Computed values

Task: estimate the rev-vdW-DF2 result for AlBr2 adsorbed on Al3Sc(111) exposing both Al and Sc atoms.
Answer: Bader charge on the adsorbate (net) -0.59 e, adsorption-induced work function change at a coverage of one adsorbate per 1.16 nm² 0.45 eV and harmonic ν_max of the adsorbate 424 cm-1

Task: estimate the PBEsol (partly with r2SCAN force constants) + T-matrix and Boltzmann transport result for a Ta dopant on a Si site (Ta_Si) in beta-silicon nitride (defects of charge +1 at 1×10²⁰ cm⁻³, no scattering by free electrons or holes, mean over crystal directions) (remark: the same calculation in r2SCAN missed its lab check on dopants that give free carriers; this method makes the pure crystal's conductivity far too high).
Answer: κ_lat at 300 K with the defects modeled as pure mass disorder 58.9 W/(m·K)

Task: estimate the PBEsol ΔSCF on r2SCAN geometries result for a Ge dopant on a Hf site (Ge_Hf) in hafnon (hafnium silicate) (charge -2, atom: O with 1 Si at 1.60 Å and 1 Hf at 2.12 Å, 2.2 Å from the defect) (remark: such values missed their lab check).
Answer: O 1s core-level binding energy shift from the defect-free crystal -1.29 eV

Task: estimate the PBE0-D3(BJ)/SMD//B3LYP-D4 with 12 explicit outer waters result for the complexation equilibrium [Pb(H2O)6]²⁺ + C2O4²⁻ ⇌ [Pb(C2O4)(H2O)3] + 3 H2O in water (ligand, in any protonation state: oxalate) (remark: the same calculation in ωB97M-V/SMD missed its lab check; the method's mean absolute error on like measurements is 2.2 log units).
Answer: log K for binding at 25 °C 7.9

Q: What does DD-PBE0 on r2SCAN+rVV10 geometries give for anatase TiO2 with 1 Sr for Ti and 1 O vacancy in 16 formula units (lowest arrangement found, stress-free, space group Pm) (remark: not checked against measurements)?
A: The computed bandgap is 3.50 eV.

Q: What does transition-state theory on HSE06-D3(BJ)//r2SCAN+rVV10 give for MoO2Cl2 adsorbed on amorphous MoO3 surface bearing 4.1 OH groups per square nanometer, a model of the native oxide on Mo metal (A = 1.46 nm² per cell) (remark: not checked against measurements; one patch of a glass that a learned potential made)?
A: The Arrhenius parameter E_a of molecular desorption at 250 °C is 0.71 eV, the base-10 logarithm of the rate constant for desorption of the intact molecule in s⁻¹ at 150 °C is 9.1, the base-10 logarithm of the rate constant for desorption of the intact molecule in s⁻¹ at 250 °C is 10.8, the base-10 logarithm of the rate constant for desorption of the intact molecule in s⁻¹ at 350 °C is 11.9 and the base-10 logarithm of the rate constant for desorption of the intact molecule in s⁻¹ at 450 °C is 12.6.

Q: What does HSE06 on r2SCAN geometries give for an O atom (bonded to 4 In at 2.10 to 2.33 Å) in amorphous multicomponent oxide with In, Ga and Zn cations in a mole ratio of 4:1:1 (quenched structure 2, no defects) (remark: such values missed their lab check; a learned potential made the glass; the sign means little, as η is near 1)?
A: The ¹⁷O quadrupole coupling constant (C_Q) is 2.42 MHz.

Task: estimate the DFT (r2SCAN) result for a free-standing 1.04 nm thick (100) film of ruthenium aluminide (RuAl) [#221] (7 atomic layers, Al-terminated on both sides, ordered Cl adlayer of 5.6 atoms/nm² on the top surface, T = 300 K, transport along [010]) (remark: not checked against measurements).
Answer: Sharvin conductance per unit width with E_F shifted by -0.2 eV 11.8 G₀/nm, Sharvin conductance per unit width with E_F shifted by -0.1 eV 11.3 G₀/nm, Sharvin conductance per unit width with E_F shifted by +0.1 eV 8.21 G₀/nm and Sharvin conductance per unit width with E_F shifted by +0.2 eV 7.61 G₀/nm

Q: What does r2SCAN+rVV10 on rescaled r2SCAN geometries give for Ar trapped at a vacancy in molybdenum (Mo) [#229] (remark: not checked against measurements)?
A: The common logarithm of the vacancy content per matrix atom that puts half of the Ar in Ar–vacancy complexes at 100 °C is -104.2, the common logarithm of the vacancy content per matrix atom that puts half of the Ar in Ar–vacancy complexes at 400 °C is -57.9 and the common logarithm of the vacancy content per matrix atom that puts half of the Ar in Ar–vacancy complexes at 800 °C is -36.5.

Q: What does RPBE//r2SCAN+rVV10 give for the reaction C6H13S* + H2O → HexSH + OH* at a full inhibitor layer of hexanethiol (bound by HexSH → C6H13S* + ½ H2; 5.7 per nm²) on Ru(0001) (clean surface) (A = 1.57 nm² per cell) (remark: r2SCAN+rVV10 missed its lab check on layers' densities and losses; a higher saddle may lie on the way)?
A: The activation barrier from the adsorbed state is 1.36 eV and the transition-state energy relative to the separated reactants is 1.91 eV.

Task: estimate the transition-state theory on r2SCAN+rVV10 result for HfCl4 adsorbed on a full inhibitor layer of butanethiol (bound by BuSH → C4H9S* + ½ H2; 6.1 per nm²), less one molecule per cell, on Cu(111) (clean surface) (A = 1.48 nm² per cell) (remark: not checked against measurements; with estimated vibrations).
Answer: Arrhenius parameter E_a of molecular desorption at 250 °C 0.40 eV, log10(A_des / s⁻¹) for molecular desorption at 250 °C 16.5, base-10 logarithm of the rate constant for desorption of the intact molecule in s⁻¹ at 150 °C 11.6 and base-10 logarithm of the rate constant for desorption of the intact molecule in s⁻¹ at 250 °C 12.6

Q: What does ωB97X-D3(BJ) give for oxygen atom transfer between MoOF4 and CO to give MoF4 and CO2 in the gas phase?
A: The 298 K reaction entropy at 1 bar is 24.8 J/(mol K) and the ZPE contribution to the enthalpy of reaction is 2.7 kJ mol⁻¹.